DFT results

Compound, Space group, System, Functional, Mean IS (rel. to Ir-189 source) [mm/s]
Os3Si5U2, #15, 189Os Mössbauer spectrum, r²SCAN, -0.23